Computed values

We ran harmonic transition-state theory on r2SCAN+rVV10//rev-vdW-DF2 on cyclo[CCCHCH(O)CH]* → CHCCCHCHO* on Ir(100) (remark: the same calculation in rev-vdW-DF2 missed its lab check on barriers) and found that its decadic logarithm of the forward rate coefficient in s⁻¹ at 200 °C is 2.4, its decadic logarithm of the forward rate coefficient in s⁻¹ at 300 °C is 4.4, its decadic logarithm of the forward rate coefficient in s⁻¹ at 400 °C is 5.8 and its base-10 logarithm of the reverse reaction rate constant in s⁻¹ at 300 °C is -1.0.
We ran harmonic transition-state theory on r2SCAN+rVV10//rev-vdW-DF2 on the reaction CH3CH2OH* → CH3CH2O* + H* on Mo(110) precovered with 4.5 N(CH3)2 per nm² (1.12 nm² cell) (remark: the same calculation in rev-vdW-DF2 missed its lab check on clean surfaces' barriers; the layer rearranges into a higher form than its reference, and a lower one may exist) and found that its decadic logarithm of the forward rate coefficient in s⁻¹ at 200 °C is 11.3, its decadic logarithm of the forward rate coefficient in s⁻¹ at 300 °C is 11.4, its decadic logarithm of the forward rate coefficient in s⁻¹ at 400 °C is 11.6 and its log10 of the backward rate constant in site⁻¹ s⁻¹ at 300 °C and unit coverages is -3.3.
When the decomposition of surface-bound CH2CF2 to surface-bound CHCF2 and hydrogen adatom on Rh(100) is calculated with harmonic transition-state theory on RPBE//rev-vdW-DF2, the decadic logarithm of the forward rate coefficient in s⁻¹ at 200 °C is 7.1, the decadic logarithm of the forward rate coefficient in s⁻¹ at 300 °C is 8.1, the decadic logarithm of the forward rate coefficient in s⁻¹ at 400 °C is 8.8, the log10 of the backward rate constant in site⁻¹ s⁻¹ at 300 °C and unit coverages is 8.4 and the log10 of the reaction probability per gas-surface collision at 300 °C is -4.2.
When the reaction Ru(CH2CHCHCH2)(PhEt)* → Ru(CH2CHCHCH)(PhEt)* + H* on Ru(0001) precovered with 7.5 H per nm² (1.59 nm² cell, PhEt: ethylbenzene) is calculated with harmonic transition-state theory on RPBE//rev-vdW-DF2 (remark: a bond is so stretched that an adsorbate may be little more than its pieces; the barrier may be far too high, as the path may not begin at the reactant's lowest pose; may be too fast, as any rise to the separated fragments isn't counted), the decadic logarithm of the forward rate coefficient in s⁻¹ at 200 °C is 4.2, the decadic logarithm of the forward rate coefficient in s⁻¹ at 300 °C is 5.6 and the decadic logarithm of the forward rate coefficient in s⁻¹ at 400 °C is 6.6.